First-principles data

With PET-OMat-S (machine-learned potential), we obtain for L10 NiPd (remark: without LO-TO splitting) a highest Γ-point phonon frequency of 239 cm⁻¹.
Calculations on Cu₃Ni₂ (space group No. 12) with EAM (force field) (remark: without LO-TO splitting) yield a highest Γ-point phonon frequency of 267 cm⁻¹.
With PET-OMat-S (machine-learned potential), we obtain for BrKPTi (space group No. 160) (remark: without LO-TO splitting) a highest Γ-point phonon frequency of 282 cm⁻¹.
Calculations on MoFePt2 (space group P4/mmm) with DFT-PBEsol (remark: without LO-TO splitting) yield a highest Γ-point phonon frequency of 259 cm⁻¹.
With DFT-PBE, we obtain for Cd2Zn3S3Te2 (space group R3m) (remark: without LO-TO splitting) a highest Γ-point phonon frequency of 303 cm⁻¹.
Calculations on Al₂As₄In₃N (space group No. 160) with PET-OMAD-S (machine-learned potential) (remark: without LO-TO splitting) yield a highest Γ-point phonon frequency of 504 cm⁻¹.
With DFT-PBEsol, we obtain for AuCoSb₄ (space group No. 10) (remark: without LO-TO splitting) a highest Γ-point phonon frequency of 268 cm⁻¹.
Calculations on ordered Cd₀.₆Zn₀.₄S₀.₆Se₀.₄ (space group No. 160) with PET-OMAD-S (machine-learned potential) (remark: without LO-TO splitting) yield a highest Γ-point phonon frequency of 325 cm⁻¹.